First-principles data

| crystal | space group | system | theory | remark | density of states at the Fermi level [states/(eV atom)] |
|---|---|---|---|---|---|
| tetragonal MoSi₂ | I4/mmm | molybdenum atoms randomly occupying silicon lattice sites, concentration 5% on the silicon sublattice, 3.2 per 100 sites overall | LDA on PBEsol geometries | run without spin, though such a defect may be magnetic | 0.24 |